compound	system	functional	remark	perpendicular kinetic energy E_⊥ of N at 93.74 fs [eV]
N/Cu(111) at a coverage of 13.7 atoms/nm²	recoil ejection of N from the surface, single recoil event of 6.271 eV, outermost N knocked outward at 0° to the surface normal, 4 N-Cu bonds to the substrate, 0.66 nm² supercell at 0 K	r2SCAN molecular dynamics	may be off, as the trajectory didn't conserve energy well	0.31